Calculated properties

Compound	Space group	Theory	Volume per atom [Å³ per atom]
Cu2 S2 Se1 Sn1 Te1 Zn1	Cm, #8	DFT-LDA	21.7
CoSi (cobalt monosilicide)	Pnma, #62	MACE-MPA-0 (machine-learned potential)	11.6